Computed values

Task: estimate the learned potential, on a structure that it relaxed and DFT didn't result for a (001)-oriented surface of PtNiTi2 (Pmmn).
Answer: adsorption energy of C by a learned potential, on a structure that it relaxed and DFT didn't 2.48 eV, adsorption energy of O by a learned potential, on a structure that it relaxed and DFT didn't -2.19 eV and adsorption energy of C less that of O by a learned potential, on a structure that it relaxed and DFT didn't 4.66 eV